First-principles data

formula  system  theory  remark  coating-induced spin moment change of the ferromagnetic slab [μB per molecule]
bare Co(0001) substrate  ordered monolayer of the sulfonic acid C12H26O3S (R-SO3H → RSO3* + ½ H2, R = dodecyl), 3.81 molecules per square nanometre, with 1 in the computational cell  rev-vdW-DF2  not checked against measurements; uncertain by about 0.2 μB  0.1